Crystal  Space group  Case  Functional  Remark  Result
SnCd2Br6  #12  neutral Sn-site vacancy, 36-atom supercell, elemental reference states  r2SCAN meta-GGA  doubtful: it includes the strain energy of another functional's geometry  formation energy 1.55 eV
ordered Sn0.5Ge0.5  #8  neutral Ge-site vacancy (next to 2 Ge and 2 Sn), supercell of 36 atoms  SG4  -  density of states within about 0.4 eV of the Fermi level 0.242 states/eV per atom
Cd2ZnBe3Se3Te3 (10-10) surface  #157  t_film = 12.2 Å  HSE06 hybrid DFT  -  electron affinity 3.27 eV
LaF3  P-3c1  Cl substituting for F (next to 6 F and 3 La), 1 in 54  HSE06 hybrid DFT  -  substitution energy 3.20 eV
Al3Ru4Ti  #139  neutral Ti-site vacancy, supercell of 32 atoms  r2SCAN meta-GGA  -  mean outward shift of the defect site's first shell of neighbours -0.087 Å; largest shift of a host atom 0.112 Å
GaPd6Ca2  #12  Zn incorporated on the Pd sublattice (11-fold site), 1 in every 24 substituted  DFT (PBEsol)  -  substitution energy -0.24 eV
Pd12Y3La  #123  -  DFT-LDA  -  density of states within about 0.4 eV of the Fermi level 0.573 states/eV per atom
Ga4Au3IrLa2  #115  neutral Au-site vacancy (5-fold site), supercell of 30 atoms  HSE06 hybrid DFT  -  density of states within about 0.4 eV of the Fermi level 0.487 states/eV per atom
ordered Ga0.5Al0.125In0.375As0.5Sb0.5  #8  -  DFT (PBEsol)  -  energy of mixing from GaAlAsSb and GaInAsSb in the P2/m structure 0.416 meV/atom
Pd5PtGeSi2 (010) surface  #38  t_film = 22.3 Å  HSE12s  -  work function 4.64 eV
Ni2Pd2PtFe5  #99  Co incorporated on the Fe sublattice (next to 4 Fe, 4 Ni and 4 Pd), 10% Co-doped  r2SCAN meta-GGA  -  density of states within about 0.4 eV of the Fermi level 0.631 states/eV per atom; spin polarisation near the Fermi level -54.96 %; net spin moment of the cell 33.71 μB; largest spin moment on one atom 3.152 μB
NpLi2Na2O5  #8  -  HSE12s  -  magnetic moment 0.10 μB/atom